First-principles data

According to DFT-r2SCAN, orthorhombic Nb2Pd3Se8 (Pbam) has a mean Bader charge (Pd) of 0.11 e, a mean Bader charge (Nb) of 1.69 e and a mean Bader charge (Se) of -0.47 e.
At the r2SCAN+rVV10 level, monoclinic Rb4Zr3Te16 (C2/c) shows a mean Bader charge (Rb) of 0.81 e, a mean Bader charge (Zr) of 1.71 e and a mean Bader charge (Te) of -0.52 e.
According to DFT-r2SCAN, hexagonal Y3Mg3PtCuGa (P-6) has a mean Bader charge (Y) of 1.57 e, a mean Bader charge (Mg) of 1.32 e, a mean Bader charge (Pt) of -3.11 e, a mean Bader charge (Cu) of -3.09 e and a mean Bader charge (Ga) of -2.47 e.
According to DFT-r2SCAN, tetragonal Gd2Zr2O5Se2 (I4/mmm) has a mean Bader charge (Gd) of 2.01 e, a mean Bader charge (Zr) of 2.63 e, a mean Bader charge (O) of -1.36 e and a mean Bader charge (Se) of -1.23 e.
At the DFT-r2SCAN level, hexagonal CaPtGa (P6_3/mmc) shows a mean Bader charge (Ca) of 1.42 e, a mean Bader charge (Pt) of -1.57 e and a mean Bader charge (Ga) of 0.15 e.
According to DFT-r2SCAN, monoclinic MgHf3P4 (P2/c) has a mean Bader charge (Mg) of 1.69 e, a mean Bader charge (Hf) of 1.87 e and a mean Bader charge (P) of -1.82 e.
At the r2SCAN+rVV10 level, C15H14N2O3 (Cc) shows a mean Bader charge (C) of 0.21 e, a mean Bader charge (H) of 0.10 e, a mean Bader charge (O) of -1.18 e and a mean Bader charge (N) of -0.53 e.
According to r2SCAN+rVV10, hexagonal Y10Bi3Te3 (P-62m) has a mean Bader charge (Y) of 1.17 e, a mean Bader charge (Bi) of -2.06 e and a mean Bader charge (Te) of -1.83 e.
At the DFT-r2SCAN level, orthorhombic Zr2NbC3 (Pnma) shows a mean Bader charge (Zr) of 1.99 e, a mean Bader charge (Nb) of 1.86 e and a mean Bader charge (C) of -1.95 e.
At the DFT-r2SCAN level, trigonal Li2ZrN2 (P-3m1) shows a mean Bader charge (Li) of 0.85 e, a mean Bader charge (Zr) of 2.30 e and a mean Bader charge (N) of -2.00 e.
At the DFT-r2SCAN level, HfZrAsP (P63mc) shows a mean Bader charge (Hf) of 1.74 e, a mean Bader charge (Zr) of 1.67 e, a mean Bader charge (As) of -1.51 e and a mean Bader charge (P) of -1.91 e.
According to r2SCAN+rVV10, orthorhombic RbLaHgS3 (Cmcm) has a mean Bader charge (Rb) of 0.84 e, a mean Bader charge (La) of 1.92 e, a mean Bader charge (Hg) of 0.37 e and a mean Bader charge (S) of -1.04 e.